Computed values

We ran HSE on Au on Si's site in 4H-SiC (P63mc) (4H polytype, charge -1, spin 1, on the hexagonal site of Si, about Cs symmetry, nucleus: C with 4 Si at 1.87 to 1.89 Å, 4.78 Å from the atom with the most spin, mean of 2 alike) (remark: the ground state is unsure) and found that its principal ¹³C hyperfine coupling constant of smallest magnitude is 6.87 MHz, its intermediate-magnitude principal value of the ¹³C hyperfine tensor is 6.96 MHz, its principal ¹³C hyperfine coupling constant of largest magnitude is 12.0 MHz and its core contribution to A_iso(¹³C) is -1.61 MHz.
We ran rev-vdW-DF2 on an ordered monolayer of the thiol C4H10S (R-SH → RS* + ½ H2, R = butyl) on bare Re(0001) surface (remark: this kind of calculation missed its lab check) and found that its packing density with the lowest energy per molecule among 3.81, 4.36 and 5.08 is 4.36 molecules/nm².
When Al on Ga's site next to a vacancy of O in beta-Ga2O3 (C2/m) (on the Ga site with 6 O neighbours at a mean 2.00 Å and the O site with 3 Ga neighbours at a mean 1.87 Å, net spin 1 μB at charge +1 and 0 μB at charge 0, in a metastable form at charge +1) is calculated with HISS + one-dimensional multiphonon theory with HSE06 coupling (remark: one charge is never the lowest (negative U); the pair isn't bound at some charges; the host also self-traps holes; such values missed their lab check badly, and real capture can be far faster), the σp (direct multiphonon, 300 K, q = 0) is 6.9e-19 cm².
We ran r²SCAN-D4/SMD//B3LYP-D4 on aqueous-phase Si–O bond cleavage by H2O, aided by NH3, in the SiO_xN_y model cluster Si(NH2)3-OSiH3 (associative attack at 1 molar etchant, with 3 more water molecules included explicitly) (remark: this method missed its lab check; the change with temperature is unreliable; probably overstates the barrier, as another protonated group would leave first) and found that its log10(k_Eyring/s⁻¹) per bond at 80 °C with 1 mol/L etchant is 1.8.